{"formula": "Mo-site Mg in free-standing 2H-MoS₂ single layer", "xc": "r2SCAN+rVV10", "remark": "a lower bound, as the guest's own compounds aren't counted; not checked against measurements", "neutral-state formation energy at Mo-rich chemical potentials, with hexagonal close-packed magnesium as the Mg source [eV]": 3.59, "neutral-state formation energy at S-rich chemical potentials, with hexagonal close-packed magnesium as the Mg source [eV]": 0.81}
{"formula": "Ga-for-In substitution in a freestanding monolayer of InSe", "xc": "HSE06 hybrid DFT", "remark": "not checked against measurements", "formation energy in the 0 charge state from solid Ga and solid In [eV]": -0.04}
{"formula": "N_Se–V_Se complex with both defects in the same Se plane of free-standing monolayer 2H-MoSe₂", "xc": "r2SCAN+rVV10", "remark": "a lower bound, as the guest's own compounds aren't counted; not checked against measurements", "E_form of the neutral defect, Mo-rich, N reference: N₂ gas [eV]": 2.18, "E_form of the neutral defect, Se-rich, N reference: N₂ gas [eV]": 4.23}
{"formula": "intralayer interstitial Cr in free-standing monolayer WSe₂ (2H phase)", "xc": "HSE06 hybrid DFT", "remark": "the same atoms are lower as another defect; a hybrid suits the metal reservoir poorly; not checked against measurements", "zero-charge defect formation energy, bcc chromium metal reservoir [eV]": 4.49}
{"formula": "Mo-site Zr in free-standing 2H-MoTe₂ single layer", "xc": "HSE06 hybrid DFT", "remark": "not checked against measurements", "E_form (neutral, hcp Zr and bcc Mo references) [eV]": -1.03}
{"formula": "Hf substituting for W adjacent to V_S in free-standing monolayer 2H-WS₂", "xc": "HSE06 hybrid DFT", "remark": "a lower bound, as the guest's own compounds aren't counted; not checked against measurements", "neutral-state formation energy at W-rich chemical potentials, with hexagonal close-packed hafnium as the Hf source [eV]": 1.19, "neutral-state formation energy at S-rich chemical potentials, with hexagonal close-packed hafnium as the Hf source [eV]": -0.19}
{"formula": "N_S defect in a free-standing 1T-HfS₂ monolayer", "xc": "r2SCAN+rVV10", "remark": "depends on the cell's size; not checked against measurements", "neutral formation energy with elemental references N₂ gas and α-sulfur [eV]": 1.65}
{"formula": "O₂_Se in free-standing monolayer 1T-PtSe₂", "xc": "HSE06 hybrid DFT", "remark": "depends on the cell's size; a hybrid suits the metal reservoir poorly; not checked against measurements", "ΔHf(q = 0) vs O₂ gas and solid Se [eV]": 0.38}
{"formula": "Ge on N's site in free-standing monolayer h-BN", "xc": "HSE06 hybrid DFT", "remark": "depends on the cell's size; not checked against measurements", "formation energy when neutral (from diamond-structure Ge and N2 gas) [eV]": 7.95}
{"formula": "F_S defect in a free-standing 1T-SnS₂ monolayer", "xc": "r2SCAN+rVV10", "remark": "depends on the cell's size; a carrier spreads over the cell; not checked against measurements", "neutral formation energy with elemental references F₂ gas and α-sulfur [eV]": -2.02}
{"formula": "N on Te's site in free-standing monolayer 2H-WTe2", "xc": "rev-vdW-DF2", "remark": "not checked against measurements", "ΔHf(q = 0) vs N₂ gas and solid Te [eV]": 0.30}